DFT results

With rev-vdW-DF2//r2SCAN+rVV10, we obtain for the reaction SiCl2(g) + H* → SiHCl2* (insertion in a surface bond) at a surface Si atom on Si(001)-(2×1):H at an in-plane strain of −3.0% (2.22 nm² surface cell) (remark: not checked against measurements) an adsorption energy before reaction (negative if bound) of -0.46 eV and a reaction energy (from the separated reactants to the product) of -1.70 eV.

With r2SCAN+rVV10, we obtain for the reaction O-SiMe3* + MgCp2 → O-Mg(C5H5)* + Si(C5H5)Me3 (inhibitor's displacement; following O-H* + SiMe3(NMe2) → O-SiMe3* + HNMe2; the grafted Si is bonded to one O of the surface) on α-cristobalite SiO2(101) with 4.9 single silanols per nm² (1.63 nm² cell) (remark: not checked against measurements) an adsorption energy before reaction (negative if bound) of -0.88 eV, a reaction energy (from the separated reactants to the separated products) of 0.54 eV, a reaction energy (from the separated reactants to the separated products, at the best site found) of 0.47 eV, a reaction energy (from the separated reactants to the adsorbed products, before desorption) of -0.24 eV and a desorption energy of the gaseous product of 0.77 eV.